DFT results

According to PBE, simple cubic Ge (Pm-3m) has a DOS within ~0.2 eV of E$_{F}$ of 0.482 states/eV per atom and a ⟨v$_{F}$⟩ of 13.89 10⁵ m/s.
At the LDA level, MnCo3PbSn3 (R3) shows a DOS within ~0.2 eV of E$_{F}$ of 0.853 states/eV per atom, a spin polarization near E$_{F}$ of -54.52 % and a maximum atom-resolved spin moment of 2.255 Bohr magnetons.
At the r2SCAN level, InSbS4 (Cmmm) (remark: doubtful) shows a DOS within ~0.2 eV of E$_{F}$ of 0.149 states/eV per atom.
At the PBE level, TlInSSe (P4/mmm) (+2.4% biaxial strain in the (100) plane) shows a DOS within ~0.2 eV of E$_{F}$ of 0.533 states/eV per atom, a ⟨v$_{F}$⟩ of 6.862 10⁵ m/s, a total energy per atom referenced to zero strain of 5.828 meV atom⁻¹ and a mean in-plane normal stress in the tension-positive convention of 1.546 GPa.
At the PBE level, L11 PtPd (R-3m) shows a DOS within ~0.2 eV of E$_{F}$ of 1.944 states/eV per atom and a ⟨v$_{F}$⟩ of 3.279 10⁵ m/s.
At the PBE level, a nanosheet of Nb$_{2}$Te$_{3}$Se shows a DOS within ~0.2 eV of E$_{F}$ of 0.767 states/eV per atom.
At the PBEsol level, CaPt$_{5}$ (P6/mmm, no. 191) (in the BaPt$_{5}$ lattice) shows a DOS within ~0.2 eV of E$_{F}$ of 0.619 states/eV per atom.
At the PBE level, SrFe$_{2}$ZrO$_{6}$ (Imm2, no. 44) (biaxially strained by +1% in the (001) plane) shows a DOS within ~0.2 eV of E$_{F}$ of 0.613 states/eV per atom, a spin polarization near E$_{F}$ of -52.99 % and a maximum atom-resolved spin moment of 2.883 Bohr magnetons.
At the PBE level, ScNb$_{3}$ (P2/m, no. 10) shows a DOS within ~0.2 eV of E$_{F}$ of 1.385 states/eV per atom.
At the PBEsol level, InNiSb$_{2}$ (P$\bar{4}$m2, no. 115) shows a DOS within ~0.2 eV of E$_{F}$ of 0.451 states/eV per atom, a ⟨v$_{F}$⟩ of 5.189 10⁵ m/s, a Hill shear modulus of 7.39 GPa, an E$_{Hill}$ of 21.21 GPa, an elastic constant C$_{11}$ of 101.5 GPa and an elastic constant C$_{12}$ of 58.77 GPa.
At the PBE level, InNiO$_{3}$ (P6$_{3}$/mmc, no. 194) (remark: doubtful) shows a DOS within ~0.2 eV of E$_{F}$ of 0.439 states/eV per atom.
At the AM05 level, Al$_{2}$NP (R$\bar{3}$m, no. 166) (-0.75% uniaxial deformation along [1$\bar{1}$00]) shows a DOS within ~0.2 eV of E$_{F}$ of 0.207 states/eV per atom and a ⟨v$_{F}$⟩ of 8.217 10⁵ m/s.